transition-state theory on optB88-vdW//r2SCAN+rVV10 gives tricarbonyl(1,3-cyclohexadiene)ruthenium adsorbed on a full inhibitor layer of aniline (bound by aniline → C6H6N* + ½ H2; 5.4 per nm²), less one molecule per cell, on clean Cu(111) surface (1.48 nm² cell, gas at 10 Pa) (remark: not checked against measurements; with estimated vibrations) a log10 θ_mol,eq (fractional, non-reactive) at 250 °C of -8.6.

transition-state theory on r2SCAN+rVV10 predicts that methoxo(methyl)bis(methylcyclopentadienyl)hafnium adsorbed on Ru(0001) at full monolayer H* coverage on fcc sites (1.01 nm² cell, gas at 10 Pa) (remark: not checked against measurements; another reaction may be faster; crowded by its periodic images) has a log10 θ_mol,eq (fractional, non-reactive) at 250 °C of -6.7.

transition-state theory on HSE06-D3(BJ)//r2SCAN+rVV10 predicts that HfCl4 adsorbed on a full inhibitor layer of phenylphosphonic acid (bound by PhPO3H2 + OH* → PC6H5O3* + H* + H2O; 3.3 per nm²), less one molecule per cell, on amorphous HfO2 with 6.7 OH per nm² (1.19 nm² cell, gas at 10 Pa) (remark: not checked against measurements; one patch of a glass that a learned potential made; with estimated vibrations) has a log10 θ_mol,eq (fractional, non-reactive) at 250 °C of 0.0.

transition-state theory on HSE06-D3(BJ)//r2SCAN+rVV10 predicts that (cyclopentadienyl)tris(dimethylamido)hafnium adsorbed on alpha-cristobalite SiO2(101) with 4.9 surface Si-H sites/nm² (1.63 nm² cell, gas at 10 Pa) (remark: not checked against measurements) has a log10 θ_mol,eq (fractional, non-reactive) at 250 °C of -8.6.

transition-state theory on r2SCAN+rVV10 gives (cyclopentadienyl)indium adsorbed on a full inhibitor layer of aniline (bound by aniline → C6H6N* + ½ H2; 4.5 per nm²) on clean TiN(100) surface (1.78 nm² cell, gas at 10 Pa) (remark: not checked against measurements; its electronic state is in doubt; with estimated vibrations) a log10 θ_mol,eq (fractional, non-reactive) at 250 °C of -10.1.